Simulation summary

* FeNi5Zn2 in I4/mmm: DFT (r2SCAN) electrons per atom (filled shells, Fe 3d) 6.6, band centre from the Fermi level (filled shells, Fe 3d) -3.63 eV, electrons per atom (filled shells, Ni 3d) 8.9, band centre from the Fermi level (filled shells, Ni 3d) -2.18 eV, electrons per atom (filled shells, Zn 3d) 10, band centre from the Fermi level (filled shells, Zn 3d) -7.58 eV
* Co3InLa3 in Cmcm: DFT (r2SCAN) electrons per atom (filled shells, La 5d) 2.3, band centre from the Fermi level (filled shells, La 5d) -1.79 eV, electrons per atom (filled shells, La 4f) 0.2, band centre from the Fermi level (filled shells, La 4f) -1.25 eV, electrons per atom (filled shells, Co 3d) 7.8, band centre from the Fermi level (filled shells, Co 3d) -1.94 eV
* PdSiTe3 in C2/m: r2SCAN+rVV10 electrons per atom (filled shells, Pd 4d) 9.3, band centre from the valence band top (filled shells, Pd 4d) -2.63 eV, electrons per atom (filled shells, Si 3p) 2.5, electrons per atom (filled shells, Te 5s) 1.8, band centre from the valence band top (filled shells, Te 5s) -11.20 eV, electrons per atom (filled shells, Te 5p) 4.2
* C5H5CuIN3O2 in P21/c: r2SCAN+rVV10 electrons per atom (filled shells, N 2p) 3.0, band centre from the valence band top (filled shells, N 2p) -7.18 eV, electrons per atom (filled shells, H 1s) 0.5, band centre from the valence band top (filled shells, H 1s) -7.94 eV, electrons per atom (filled shells, I 5p) 5.4, band centre from the valence band top (filled shells, I 5p) -3.05 eV